Simulation summary

According to HSE06 (relaxed in HSE06), the H_i defect in amorphous In-Ga-Sn-Zn oxide (In:Ga:Sn:Zn = 2:1:1:2) (independent structural model 3 with 145 atoms) (remark: a learned potential made the glass; the activation energy is too high, to judge by measurements on In-Ga-Zn oxides) has a percolation barrier for migration, referenced to the deepest site, charge +1 of 1.09 eV.

According to r2SCAN, H_i in a-In-Si-O (In:Si = 14:1) (independent structural model 4 with 152 atoms) (remark: a learned potential made the glass; the activation energy is too high, to judge by measurements on In-Ga-Zn oxides) has a percolation barrier for migration, referenced to the deepest site, charge +1 of 1.14 eV.

At the DD-PBE0 level, interstitial H in a non-crystalline In-Si-Zn mixed oxide (In:Si:Zn = 3:1:2 by moles of metal) (independent structural model 4 with 145 atoms) (remark: a learned potential made the glass; the activation energy is too high, to judge by measurements on In-Ga-Zn oxides) shows a percolation barrier for migration, referenced to the deepest site, charge +1 of 1.14 eV.

At the r2SCAN level, interstitial H in a non-crystalline In-Hf-Zn mixed oxide (In:Hf:Zn = 3:1:2 by moles of metal) (sample average) (remark: a learned potential made the glass; the activation energy is too high, to judge by measurements on In-Ga-Zn oxides) shows a percolation barrier for migration, referenced to the deepest site, charge +1 of 1.31 eV.

According to HSE06 (relaxed in HSE06), H_i in a-In-Hf-O (In:Hf = 5:1) (independent structural model 2 with 155 atoms) (remark: a learned potential made the glass; the activation energy is too high, to judge by measurements on In-Ga-Zn oxides) has a percolation barrier for migration, referenced to the deepest site, charge +1 of 1.26 eV.

According to r2SCAN, H_i in a-In-Ti-O (In:Ti = 5:1) (sample average) (remark: a learned potential made the glass; the activation energy is too high, to judge by measurements on In-Ga-Zn oxides) has a percolation barrier for migration, referenced to the deepest site, charge +1 of 1.33 eV.

According to DD-PBE0, H_i in a-In-Sn-O (In:Sn = 5:1) (independent structural model 6 with 155 atoms) (remark: a learned potential made the glass; the activation energy is too high, to judge by measurements on In-Ga-Zn oxides) has a percolation barrier for migration, referenced to the deepest site, charge +1 of 1.28 eV.

At the HSE06 level, interstitial H in a non-crystalline In-Ga-Zn mixed oxide (In:Ga:Zn = 4:1:1 by moles of metal) (independent structural model 7 with 174 atoms) (remark: a learned potential made the glass; the activation energy is too high, to judge by measurements; corrected for the glass's own relaxation) shows a percolation barrier for migration, referenced to the deepest site, charge +1 of 0.92 eV.

According to HISS, missing oxygen atom in amorphous In-Ga-Zn oxide with In, Ga and Zn in the atomic ratio 5:1:6 (independent structural model 7 with 162 atoms) (remark: a learned potential made the glass; not checked against measurements; corrected for the glass's own relaxation) has a percolation barrier for migration, referenced to the deepest site, charge +2 of 1.64 eV.